{"compound": "PbHg₂F₆", "space_group": "I4/mmm", "method": "hybrid DFT (HSE06)", "computed least direct gap [eV]": 3.65}
{"compound": "Ba₃Mg₈Ge₆", "space_group": "I4/mmm", "method": "DFT (r2SCAN)", "volume [Å³ per atom]": 25}
{"compound": "Ca6HgSI6Br6", "space_group": "R-3", "method": "DFT (r2SCAN)", "density [g/cm³]": 4.06, "energy above competing phases [meV/atom]": 55, "cohesive energy [eV/atom]": 3.42}
{"compound": "Sr₂CoH₆", "space_group": "Fm3̄m", "method": "DFT (r2SCAN)", "density [g/cm³]": 3.94, "cohesive energy [eV/atom]": 3.05, "states at Fermi level [per eV per atom]": 0.11}